Simulation summary

crystal & space group & theory & result \\
\hline
BaBi2CoO2(PO4)2 & P21/c & r2SCAN+U shifted to the HSE06 gap & refractive index n (λ → ∞) 1.94; high-frequency dielectric constant 3.77; refractive index at 589 nm 1.98; Δn(λ → ∞) 0.061; 589 nm birefringence 0.070; Abbe number V$_d$ 33 \\
RuCuSr$_2$O$_6$ & I4/m, no. 87 & HSE06 & calculated minimum direct band gap 0.93 eV \\
C8H5Mn2NO8 & P-1 & r2SCAN+rVV10 & first-neighbor distance r(H–O) 0.97 angstrom; first-neighbor distance r(H–C) 1.08 angstrom; first-neighbor distance r(C–O) 1.24 angstrom; first-neighbor distance r(N–C) 1.33 angstrom; nearest-neighbour C–C distance 1.39 angstrom; first-neighbor distance r(Mn–O) 2.09 angstrom \\
LiSm$_2$FeO$_6$ & R$\bar{3}$ & r2SCAN+U & electric field gradient V$_{zz}$ at Li 0.071 ×10²¹ V/m²; quadrupole asymmetry parameter for lithium 0.00; absolute value of eQV_zz/h at the lithium nucleus 0.068 MHz; highest pure quadrupole resonance frequency of lithium 0.034 MHz; electric field gradient V$_{zz}$ at Fe 0.54 ×10²¹ V/m²; quadrupole asymmetry parameter for iron 0.13 \\
Ni$_2$Lu$_7$Te$_2$ & Imm2, no. 44 & r²SCAN & bulk modulus B$_0$ 69 GPa \\
Nb5RhIr4 & P4/mmm & r²SCAN & mean Bader atomic volume of niobium 12.9 Å³; mean Bader atomic volume of rhodium 17.8 Å³; mean Bader atomic volume of iridium 19.0 Å³ \\
ordered Cd$_{0.25}$Zn$_{0.75}$Se & Amm2, no. 38 & r2SCAN+rVV10 shifted to the HSE06 gap & index of refraction for a-polarized light (589 nm) 2.75; index of refraction along b at a wavelength of 589 nm 2.76; n (E ∥ c, λ = 589 nm) 2.74 \\
TcCsH$_2$F$_8$ & P$\bar{1}$, no. 2 & r²SCAN & mean Bader atomic volume of cesium 35.1 Å³; mean Bader atomic volume of technetium 9.3 Å³; mean Bader atomic volume of hydrogen 1.1 Å³; mean Bader atomic volume of fluorine 16.7 Å³ \\
Zr6TiBi2 & P-62m & r²SCAN & calculated energy gap 0.00 eV \\
SnCoLa$_5$ & P4/mmm, no. 123 & r²SCAN & ΔE$_f$ -0.28 eV atom⁻¹ \\
RhCo$_3$Ti$_4$ & R$\bar{3}$m, no. 166 & r²SCAN & density of states at the Fermi level 0.69 per eV per atom \\
Au$_7$Cu$_5$La & Imm2, no. 44 & r²SCAN & La 5d contribution to N(E$_F$) in states per eV per La atom 0.55; La 4f contribution to N(E$_F$) in states per eV per La atom 0.075; Cu 3d contribution to N(E$_F$) in states per eV per Cu atom 0.11; Au 5d contribution to N(E$_F$) in states per eV per Au atom 0.069 \\
RhCuRb$_2$Br$_6$ & P$\bar{3}$m1, no. 164 & r2SCAN+rVV10 & absolute value of eQV_zz/h at the copper nucleus 11.1 MHz; highest pure quadrupole resonance frequency of copper 5.57 MHz; electric field gradient V$_{zz}$ at Rh 1.94 ×10²¹ V/m²; quadrupole asymmetry parameter for rhodium 0.00; electric field gradient V$_{zz}$ at Br 34.8 ×10²¹ V/m²; quadrupole asymmetry parameter for bromine 0.33 \\
CH$_6$CaN$_2$O$_{10}$Re$_2$ & P$\bar{1}$, no. 2 & r2SCAN+rVV10 & second-order elastic constant C$_{11}$ 55.9 GPa; second-order elastic constant C$_{12}$ 21.8 GPa; second-order elastic constant C$_{13}$ 22.4 GPa; second-order elastic constant C$_{22}$ 43.3 GPa; second-order elastic constant C$_{23}$ 21.5 GPa; second-order elastic constant C$_{33}$ 41.9 GPa \\
Hf$_3$MgN & Cmcm, no. 63 & r²SCAN & real relative permittivity (n² − k²) at 633 nm 3.1; ε″(633 nm) 20 \\
C$_5$H$_2$Cl$_3$N & P2$_1$/c, no. 14 & HSE06 & calculated minimum direct band gap 4.50 eV; calculated energy gap including spin-orbit interaction 4.33 eV \\